{"compound": "FeCoPd₄", "space_group": "C2/m, no. 12", "method": "r²SCAN", "main component Vzz of the EFG tensor at Fe [×10²¹ V/m²]": -1.84, "quadrupole asymmetry parameter for iron": 0.53, "main component Vzz of the EFG tensor at Co [×10²¹ V/m²]": -4.43, "quadrupole asymmetry parameter for cobalt": 0.02, "magnitude of the Co quadrupole coupling constant [MHz]": 45.0, "highest Co NQR frequency [MHz]": 9.64}
{"compound": "HfTiNbRh", "space_group": "P4mm, no. 99", "method": "r²SCAN", "main component Vzz of the EFG tensor at Hf [×10²¹ V/m²]": 2.37, "quadrupole asymmetry parameter for hafnium": 0.00, "magnitude of the Hf quadrupole coupling constant [MHz]": 193, "highest Hf NQR frequency [MHz]": 41.4, "main component Vzz of the EFG tensor at Ti [×10²¹ V/m²]": 0.17, "quadrupole asymmetry parameter for titanium": 0.00}
{"compound": "TaRhCu", "space_group": "Ama2, no. 40", "method": "r²SCAN", "main component Vzz of the EFG tensor at Cu [×10²¹ V/m²]": -0.66, "quadrupole asymmetry parameter for copper": 0.36, "magnitude of the Cu quadrupole coupling constant [MHz]": 3.49, "highest Cu NQR frequency [MHz]": 1.78}
{"compound": "Rb₃CrCl₇", "space_group": "P4/mbm, no. 127", "method": "r2SCAN+U+rVV10", "main component Vzz of the EFG tensor at Cr [×10²¹ V/m²]": -4.92, "quadrupole asymmetry parameter for chromium": 0.10, "magnitude of the Cr quadrupole coupling constant [MHz]": 17.9, "highest Cr NQR frequency [MHz]": 8.95}
{"compound": "YScMg", "space_group": "I4mm", "method": "r²SCAN", "main component Vzz of the EFG tensor at Mg [×10²¹ V/m²]": -0.28, "quadrupole asymmetry parameter for magnesium": 0.00, "magnitude of the Mg quadrupole coupling constant [MHz]": 1.33, "highest Mg NQR frequency [MHz]": 0.399}
{"compound": "Zr₂ZnIn", "space_group": "P4/mmm, no. 123", "method": "r²SCAN", "main component Vzz of the EFG tensor at Zr [×10²¹ V/m²]": 1.98, "quadrupole asymmetry parameter for zirconium": 0.00, "magnitude of the Zr quadrupole coupling constant [MHz]": 8.42, "highest Zr NQR frequency [MHz]": 2.53, "main component Vzz of the EFG tensor at Zn [×10²¹ V/m²]": -4.07, "quadrupole asymmetry parameter for zinc": 0.00}
{"compound": "Sr₄InGe₃", "space_group": "Pmm2, no. 25", "method": "r²SCAN", "main component Vzz of the EFG tensor at In [×10²¹ V/m²]": 4.38, "quadrupole asymmetry parameter for indium": 0.75, "magnitude of the In quadrupole coupling constant [MHz]": 81.7, "highest In NQR frequency [MHz]": 13.0}
{"compound": "TlAsClF₃", "space_group": "P1̄, no. 2", "method": "r²SCAN", "main component Vzz of the EFG tensor at Tl [×10²¹ V/m²]": 4.72, "quadrupole asymmetry parameter for thallium": 0.48, "main component Vzz of the EFG tensor at As [×10²¹ V/m²]": -26.0, "quadrupole asymmetry parameter for arsenic": 0.07, "magnitude of the As quadrupole coupling constant [MHz]": 195, "highest As NQR frequency [MHz]": 97.7}